gaseous SiF2Cl, name: chlorodifluorosilyl radical; r²SCAN-D4//ωB97X-D3(BJ) (remark: not checked against measurements); VIE 10.07 eV; vertical electron affinity (VEA) 1.49 eV; anion vertical detachment energy 3.22 eV
CoSi2 in Fm-3m, free-standing 0.46 nm diameter [110] nanowire, 5 atoms per repeat, as Co2Si3, 300 K, current along the wire; RPBE on rescaled r²SCAN geometries (remark: not checked against measurements; functionals differ widely on its moments); conductance in the ballistic limit 2.55 G₀; Sharvin conductance per unit area 1.16 ×10¹⁵ S/m²; per-area ballistic conductance ratio (G/A)/(G/A)_bulk 1.48; conductivity relative to bulk at the same constant relaxation time 1.19; majority-spin fraction of the ballistic conductance 23 %
Si dangling bond (backed by three O) with B in place of the Si near the interface of SiO2 on Si0.75Ge0.25(110) strained to Si, 4.3 Å into the amorphous SiO2 from interface 2; DFT-HSE06 (remark: one site in one model); net spin magnetic moment in charge state 0 0.00 Bohr magnetons; d_min of the B atom (bond to O, q = 0) 1.35 Å; IAO charge of the B atom, charge state 0 0.73 e
α-quartz SiO2(10-10) with 7.6 vicinal silanols per nm², etch step (*O)3Si(OH) + HCl(g) → (*O)3SiCl + H2O(g) (HCl replacing OH), 1.31 nm² cell; r²SCAN+rVV10 (remark: this method missed its lab check on barriers); Ea (from the adsorbed state) 1.35 eV; energy of the transition state with respect to the infinitely separated reactants 0.94 eV; energy barrier for the back reaction from the adsorbed product complex 1.02 eV
C2/m β-Ga2O3 with 5.56% Br-for-O substitution (3.2×10²¹ dopants per cm³), periodic array of neutral dopants, site beside 3 Ga (1 of them tetrahedral), at the undoped r2SCAN lattice, no spin-orbit coupling; LAK on r²SCAN geometries (remark: not checked against measurements); computed energy gap of the pure host crystal 3.246 eV
hexagonal wurtzite GaN with a cation-site Mg fraction of 8.33% and an anion-site O fraction of 8.33%, stress-free, one quasi-random Ga44Mg4N44O4 cell; r²SCAN+rVV10; effective coordination number of Ga 4.0; d_mean(Ga), bond length 1.941 Å; effective coordination number of Mg 4.0; d_mean(Mg), bond length 2.024 Å; effective coordination number of N 4.0; d_mean(N), bond length 1.943 Å
gas-phase reaction WO2F2 → WOF2 + O; r²SCAN-D4//PBE0-D3(BJ) (remark: not checked against measurements); ΔH_diss(298 K) of the bond 710.1 kJ mol⁻¹
BPSG with an atomic ratio B:P:Si = 3:2:14 (modeled as Si28B6P4O75), one Kr atom, at one cell's lowest site, centred 3.02 Å from the nearest atom of the undisturbed glass, closest contact Kr to O 3.15 Å; r²SCAN on r²SCAN+rVV10 geometries (remark: not checked against measurements; the glass is a bond-switching model); solution energy (relative to the free gas, negative if bound) 0.05 eV
amorphous phase of InGaZnO4 (3 K/ps quench), Zn atom (neighbours O at 1.96, 2.01, 2.07, 2.15 and 2.16 Å; nearest metal Ga at 2.71 Å; 2.9 Å from the defect) at interstitial H (charge +1; as a hydroxyl; nearest metals In at 2.6 Å, Zn at 2.6 Å, In at 2.6 Å, Ga at 2.7 Å and Zn at 2.9 Å); r²SCAN ΔSCF (remark: not checked against measurements; a learned potential made the glass; includes a lasting rearrangement of the glass; without the cell's charged background, about 0.2 eV higher per unit of positive charge); ΔBE(Zn 2p) relative to the Zn mean in the defect-free film -0.19 eV
LaPdSn in Pnma, r2SCAN structure, axes b < a < c; r²SCAN with spin–orbit coupling; areal ballistic conductance for transport normal to the (001) plane 0.289 ×10¹⁵ S/m²; areal ballistic conductance for transport normal to the (100) plane 0.310 ×10¹⁵ S/m²; areal ballistic conductance for transport normal to the (010) plane 0.440 ×10¹⁵ S/m²; areal ballistic conductance for transport normal to the (110) plane 0.403 ×10¹⁵ S/m²; areal ballistic conductance for transport normal to the (101) plane 0.315 ×10¹⁵ S/m²; areal ballistic conductance for transport normal to the (011) plane 0.415 ×10¹⁵ S/m²
gas-phase dissociative ionization e⁻ + WF5(OtBu) → WF4(OtBu)⁺ (as loosely held pieces) + F + 2 e⁻; r²SCAN-D4//ωB97X-D3(BJ) (remark: not checked against measurements); reaction threshold energy from thermochemistry at 0 K 12.09 eV
c-Si, C_i-Sn_Si associate, charge -1, spin 1/2, about Cs symmetry, nucleus: Sn with 4 Si at 2.55 to 2.63 Å, part of the defect, 3.24 Å from the atom with the most spin; PBEsol on HSE06 geometries (remark: probably depends on the cell's size); spin-up minus spin-down electron count in the atom's Voronoi cell 0.027 electrons